Within DFT (r2SCAN), Cl6PdPt in R-3 is found to have a density of electronic states g(E) within roughly 0.2 eV on either side of the Fermi level of 0.881 states/eV per atom.